GGA-PBE gives K$_3$RbCr$_2$O$_8$ (P$\bar{3}$m1, No. 164) (remark: doubtful) an orientationally averaged effective hole mass (harmonic average) of 4.746 m0. GGA-PBEsol gives ordered Hf$_{0.25}$Zr$_{0.75}$Si (Pmmn, No. 59) (keeping the HfTi$_3$Si$_4$ lattice) a theoretical bandgap of 0.00 eV. Experiment gives unstrained ZnSe (cubic, F-43m) a band gap of 2.67 eV (300 K). HSE06+D3(BJ) gives 6H-zinc(II) selenide (+3% [1$\bar{1}$00] uniaxial strain) a theoretical direct band gap of 2.402 eV. PW91 predicts that PbBi2Te4 (I-4m2) has a volume per atom of 37.2 Å^3/atom.